compound & symmetry & case & theory & VBM depth below vacuum [eV] \\
\hline
LiAlBr₄ (lithium aluminum bromide) & Cmmm & (100)-oriented surface, 12.6 Å thick film & PBEsol & 6.18 \\